Simulation summary

gaseous As(CF3), name: (trifluoromethyl)arsenic | CCSD(T)//ωB97X-D3(BJ) (remark: not checked against measurements) | ionisation energy (vertical) 10.03 eV | adiabatic IP (cation undergoes rearrangement) 8.72 eV | vertical EA 1.62 eV | adiabatic electron affinity (AEA) 1.74 eV | vertical detachment energy of the anion 1.85 eV
loss of one H atom from adsorbed CH₃N(CH₂)CH₃ to the Al/Ni-terminated NiAl(110) surface, leaving CH₃N(CH)CH₃* and H* | rev-vdW-DF2 | TS C···H distance (bond cleavage) 1.77 Å | absolute value of the transition-state imaginary frequency, frozen slab 757 cm⁻¹ | q_ads(TS), net Bader charge -1.03 e | ΔE_ZPE‡ for the forward reaction -0.16 eV
vacancy of O at the head-to-tail 90° domain wall on (011) in polar orthorhombic (Pca21) HfO2, a twin that exchanges b and c, by the operation (a,c,b), charge +2, defect at (0.25, 0.75, 0.75) of the non-polar parent's cell, 3-fold O site, one defect per 74 Å² of wall, wall moving with oxygen staying in its cation tetrahedron | HSE06 on r2SCAN+rVV10 geometries (remark: not checked against measurements) | intrinsic domain-wall motion barrier (no defect) for the same wall area 0.060 eV
the third transition state in the aqueous cleavage of the Ge-Ge bond of Ge(GeH3)(OH)2-GeH3 (a cluster model of germanium) by HF with H3O⁺, 3 further explicit waters, etchant at 1 mol/L, its parts already together, associative path; at this point: 2 H transfers | B3LYP-D4/C-PCM | length of the Ge–Ge bond to the leaving group 4.219 Å | abs(ν_imag) 578 cm⁻¹
Rh (space group Fm-3m, #225), W diffusing by the vacancy mechanism, substitutional on the Rh site, paired with V_Rh | RPBE on r2SCAN geometries (remark: the same calculation in r2SCAN missed its lab check on differences between solutes) | activation energy of diffusion with equilibrium vacancies 3.89 eV | activation energy of diffusion at a fixed vacancy concentration 2.13 eV
TiO₂ (amorphous), reaction Ti-O + H2 → Ti-H + H-O of one molecule with one Ti-O bond, mean of representative bonds, n = 3 | PBE0-D3(BJ) on r2SCAN+rVV10 geometries (remark: barely checked against measurements; a learned potential made the glass; probably about 0.2 eV too low, to judge by coupled cluster on molecules; the search is unsure in glasses with a metal; reducing the cations instead may be far more favourable; at some sites the attacked bond doesn't fully break; at some sites it includes a lasting rearrangement of the glass) | E_TS (vs. free gas + empty glass) 1.98 eV
the gas-phase dissociative electron attachment e⁻ + ReO2 → ReO + O⁻ | r2SCAN-D4//ωB97X-D3(BJ) (remark: not checked against measurements; a ground state's spin is unsure; lacks the spin-orbit correction) | E_th (thermochemical, 0 K) 5.79 eV
amorphous InGaZnO4, O atom (bonded to 1 In, 1 Ga and 2 Zn; 2.68 Å from the defect) at interstitial H (charge +1; as a hydroxyl; nearest metals Ga at 2.3 Å, Zn at 2.6 Å, In at 2.8 Å, In at 2.9 Å and In at 3.0 Å) | HSE06 on r2SCAN geometries (remark: such values missed their lab check; a learned potential made the glass; includes a lasting rearrangement of the glass) | C_Q(¹⁷O) 3.55 MHz
reaction of [NbO(OH)₃(H₂O)₂] with NH₃ in water to give [NbO(NH₃)(OH)₃(H₂O)] and H₂O | ωB97M-V/SMD//B3LYP-D4 with 12 explicit outer waters plus a DLPNO-CCSD(T) correction found without them (remark: not checked against measurements, and ωB97M-V/SMD's mean absolute error on binding constants is 1.8 log units) | decadic logarithm of K_eq at 25 °C 2.8
gas-phase reaction HfCp(OiPr)3 → HfCpH(OiPr)2 + Me2CO | PBE0-D3(BJ) | magnitude of the imaginary frequency at the transition state 101 cm⁻¹ | C···H separation in the TS structure for the bond undergoing scission 2.177 Å | Hf···O separation in the TS structure for the bond undergoing scission 2.532 Å | R_TS(Hf-H) for bond formation 1.887 Å
(2×2)-O/Ru(0001) (0.25 ML, hcp hollow), F atom (bonded to 3 Ru of the surface) of reacted CF (split into CO (with O from the slab, on Ru) and F (on Ru)), θ = 0.99 nm⁻² | r2SCAN on r2SCAN+rVV10 geometries (remark: other products may be lower) | ground-state QTAIM charge of F -0.66 e | F Bader charge (core-hole state, incl. hole charge) -0.05 e | number of electrons gained by the adsorbate on core-hole formation from Bader analysis, which overestimates the charge transfer 0.41
diamond-cubic Ge (space group Fd-3m, #227), point defect Cr_Ge, 1 × 10^20 defects per cm^3, each with charge -1 and 3 unpaired electrons, no phonon scattering by free carriers | r2SCAN + T-matrix and Boltzmann transport (remark: this method missed its lab check on dopants that give free carriers; leaves out scattering by the defect's spin or reorientation) | lattice thermal conductivity κ_L at 300 K in the mass-only approximation for defect scattering 58.8 W m⁻¹ K⁻¹ | lattice thermal conductivity at 300 K with defect scattering from force-constant changes only 22.5 W m⁻¹ K⁻¹
gas-phase reaction GaMe2(OiPr) + HF → GaMeF(OiPr) + CH4 | CCSD(T)//PBE0-D3(BJ) (remark: not checked against measurements; the barrier from the reactants' complex may be much higher) | enthalpy of activation at 298 K (one step, relative to separated reactants) 40.7 kJ mol⁻¹
amorphous In-Ga oxide (In:Ga = 1:5), O atom (neighbours Ga at 1.87 Å (which has 4 O), Ga at 1.87 Å (5 O), Ga at 1.99 Å (4 O); 2.54 Å from the defect) at interstitial H (charge -1; as H on metal; nearest metals Ga at 1.6 Å, In at 2.5 Å, Ga at 3.0 Å, Ga at 3.2 Å and Ga at 3.5 Å) | LAK on r2SCAN geometries (remark: such values missed their lab check; a learned potential made the glass; usually not the lowest form at this charge) | C_Q(¹⁷O) 5.31 MHz | quadrupolar asymmetry parameter η_Q 0.17
Mo(110) (clean surface), reaction BuCHCH2 → C6H11* + H* (by C-H scission; BuCHCH2 = 1-hexene), 1.12 nm² supercell, gas pressure 10 Pa | transition-state theory on r2SCAN+rVV10 (remark: this method missed its lab check on sticking probabilities) | lg(r_net / s⁻¹) per site, competing pathways excluded, T = 150 °C 4.4 | lg(r_net / s⁻¹) per site, competing pathways excluded, T = 250 °C 4.4 | lg(r_net / s⁻¹) per site, competing pathways excluded, T = 350 °C 4.4 | lg(r_net / s⁻¹) per site, competing pathways excluded, T = 450 °C 4.3
dried amorphous SiO2, with strained, exposed Si and 1.4 free OH per nm², MoO2Cl2 adsorbed on a full inhibitor layer of aniline (bound by aniline → C6H6N* + H*; 1.4 per nm²), 1.45 nm² cell | optB88-vdW//r2SCAN+rVV10 (remark: not checked against measurements; one patch of a glass that a learned potential made; the slab has a lower form) | molecular adsorption energy (negative if bound) -0.78 eV
Mo₂RuB₂ (molybdenum ruthenium boride) (space group Pnnm, #58), relaxed using the r2SCAN functional, c the shortest axis and b the longest | LAK + Boltzmann transport with a constant mean free path (remark: the same calculation in r2SCAN missed its lab check; the mean Hall coefficient's sign depends on the scattering that is assumed; so anisotropic that a polycrystal's value can lie far from the mean) | ordinary low-field Hall coefficient R_H for B ∥ a at 295 K (negative for electrons) -1.45 ×10⁻¹⁰ m³/C | 295 K ordinary Hall coeff. (low field, B along b, − for electrons, + for holes) 0.619 ×10⁻¹⁰ m³/C | weak-field ordinary Hall constant at 295 K for a c-axis field (positive if hole-like) 0.847 ×10⁻¹⁰ m³/C | ordinary Hall coefficient R_0 in the weak-field limit at 295 K, averaged over directions (negative for electron-like carriers) 0.004 ×10⁻¹⁰ m³/C
amorphous Si₃N₄ film surface with NH₂ and NH site densities of 4.3 and 4.3 nm⁻², respectively, trimethylamine adsorbed, 1.16 nm² supercell, gas pressure 10 Pa | transition-state theory on rev-vdW-DF2//r2SCAN+rVV10 (remark: not checked against measurements; one patch of a glass that a learned potential made; the slab has a lower form) | log10 of the equilibrium fractional coverage of the molecular (non-dissociated) precursor state at 250 °C, ignoring its reactions -7.4
Ta vacancy (V_Ta) in amorphous Ta₄N₅, arithmetic mean over sites | RPBE on r2SCAN geometries (remark: not checked against measurements; a learned potential made the glass; sites were chosen for an easy hop of the host's atom) | E_form with bulk Ta as the reference 1.57 eV
loss of one H atom from adsorbed BH₃ to the Ir(111) surface, leaving BH₂* and H* | harmonic transition-state theory on r2SCAN+rVV10//rev-vdW-DF2 (remark: the same calculation in rev-vdW-DF2 missed its lab check on barriers; the saddle is mainly another motion than the bond's breaking; further bonds break past the saddle) | log10 of the forward rate coefficient in s⁻¹ at 200 °C 12.8 | log10 of the forward rate coefficient in s⁻¹ at 300 °C 12.9 | log10 of the forward rate coefficient in s⁻¹ at 400 °C 12.9 | log10(k_rev/s⁻¹) at 300 °C, per site at unit coverages 12.1 | log10 of the reaction probability per incident gas molecule at 300 °C 0.0
Pca2_1 Hf₀.₅Zr₀.₅O₂:Si with 3.12% Si on the cation sublattice and 1.56% uncompensated O vacancies on the O sublattice, no applied stress, one quasirandom Zr₁₆Hf₁₅SiO₆₃ supercell, single-domain homogeneous reversal, Pbcm-mediated, O crossing from one side of the cation planes to the other | r2SCAN+rVV10 (remark: not checked against measurements) | ferroelectric switching energy barrier 154.2 meV per formula unit | ΔE between final and initial polarization states, E_final − E_initial, with dopants kept on their original sites 9.6 meV per formula unit | spontaneous polarisation along c, taken as half the switched charge 69.9 μC cm⁻²
amorphous In-Ga-Zn-O (In:Ga:Zn = 2:1:2), O atom (neighbours Ga at 1.85 Å (which has 4 O), Zn at 1.91 Å (4 O), Zn at 2.05 Å (5 O), Zn at 2.08 Å (5 O)), quenched structure 3, no defects | r2SCAN meta-GGA (remark: not checked against measurements; a learned potential made the glass) | initial-state O 1s core-level binding energy shift relative to the O average in the defect-free film 0.17 eV
isolated system of one neutral nitrogen atom and one neutral platinum atom, head-on approach along the lowest potential curve found, at the stated c.m. energy | scalar-relativistic CCSD(T) (remark: not checked against measurements) | minimum interatomic separation R_min in a collision at 300 eV 0.671 Å | minimum interatomic separation R_min in a collision at 1000 eV 0.4706 Å | minimum interatomic separation R_min in a collision at 3000 eV 0.3166 Å
the reaction TaBr5* + H* → TaBr4* + HBr* on N-terminated ε-TaN(10-11) | harmonic transition-state theory on RPBE//rev-vdW-DF2 (remark: only an estimate, as no saddle converged; a reactant or product has no intact minimum) | log10(k_rev/s⁻¹) at 300 °C, per site at unit coverages -0.4
rutile TiO₂ with 1 Ti replaced by Hf in a supercell of 8 formula units, (110) layer lattice-matched to RuO₂ by in-plane strain, Cm symmetry, axes labeled as in ideal rutile with a no longer than b | r2SCAN+rVV10 (remark: not checked against measurements; for one orientation of the dopants; its symmetry isn't settled) | unit-cell edge length a 4.520 Å | lattice parameter b 4.520 Å | c-axis length 3.106 Å | V_f.u. 31.73 Å³ | largest cell-angle deviation Δθ_max from 90° 0.9 deg
monoclinic (P21/c) Hf0.5Zr0.5O2 with Sc on 6.25% of the cation sites and W on 3.12% of the cation sites, stress-free, one quasi-random Zr15Hf14Sc2WO64 cell | r2SCAN+rVV10 | mean Bader net atomic charge on scandium 2.12 e | mean Bader net atomic charge on hafnium 2.72 e | mean Bader net atomic charge on zirconium 2.68 e | mean Bader net atomic charge on tungsten 3.14 e | mean Bader net atomic charge on oxygen -1.34 e
TaP (tantalum phosphide) (space group I4₁md, #109) | rev-vdW-DF2 (remark: not checked against measurements) | E_form (from solid Ta and black phosphorus) -0.97 eV atom⁻¹
H-covered Si(001)-2×1, strained by −1.5% in its plane, reaction SiH4(g) + H* → SiH3* + H2(g) (exchange with a surface group; the molecule's Si atom gives one of its own H atoms to the leaving group, and takes the surface's) at a surface Si atom, 2.29 nm² cell | HSE06-D3(BJ)//r2SCAN+rVV10 (remark: not checked against measurements) | activation energy from the adsorbed state 2.45 eV | transition-state energy relative to the separated reactants 2.17 eV | reverse activation energy from the adsorbed products 2.50 eV | energetic span δE, max(E_j − E_i) with state j after state i, desorption included 2.45 eV
the aqueous reaction H2O2 + H10OSi5 (SMILES O[SiH]1[SiH2][SiH2][SiH2][SiH2]1) → H2O + H10O2Si5 (SMILES O[SiH]1O[SiH2][SiH2][SiH2][SiH2]1), undissociated molecules at 1 mol/L in pure water, no explicit solvent | ωB97M-V/SMD//B3LYP-D4 (remark: checked against only a few measurements) | free-energy change ΔG from reactants to products at 25 °C -524.8 kJ mol⁻¹ | ΔE_elec of reaction -544.4 kJ mol⁻¹
amorphous In-Ga-Zn oxide (In:Ga:Zn = 5:1:3), In atom (neighbours O at 2.11, 2.11, 2.12, 2.14 and 2.15 Å; nearest metal Ga at 3.05 Å; 4.4 Å from the defect) at an O vacancy (charge +1; the missing O was bonded to 3 In and 1 Zn; nearest metals Zn at 1.8 Å, In at 2.1 Å, In at 2.2 Å, In at 2.8 Å and Zn at 3.0 Å) | r2SCAN meta-GGA (remark: not checked against measurements; a learned potential made the glass; it may ionize in a larger cell; this method's Ga and In couplings were 30 to 70% too small in two measured radicals; the isotropic part lacks core polarization; this form is never the stable one in HSE06) | isotropic ¹¹⁵In HFCC 225 MHz | ¹¹⁵In hyperfine coupling tensor principal component (smallest in magnitude) 220 MHz | ¹¹⁵In A-tensor principal value (middle by absolute value) 221 MHz | principal hyperfine parameter A_ii of ¹¹⁵In (largest in magnitude) 233 MHz
Cl_O in amorphous In-Ga-Zn-O (In:Ga:Zn = 1:3:6), oxygen position formerly bound to one gallium (1.82 Å) and two zinc atoms (1.87, 1.94 Å) | HSE06 (relaxed in HSE06) (remark: a learned potential made the glass; not checked against measurements; one site in one model; the ion has left its site, so it's more like an interstitial near a neutral vacancy) | (+1/-1) thermodynamic transition level below the conduction band edge 0.05 eV
W(110) (clean surface), reaction Hf(MeCp)2Me(OMe) → Hf(MeCp)2(OMe)* + Me* (Hf(MeCp)2Me(OMe) = methoxo(methyl)bis(methylcyclopentadienyl)hafnium) at a full inhibitor layer of 3-hexyne (bound by hexyne → C6H9* + ½ H2; 3.4 per nm²), less one molecule per cell,, 1.48 nm² surface unit cell | r2SCAN+rVV10 (remark: not checked against measurements) | reaction energy from the separated reactants to the adsorbed products 0.54 eV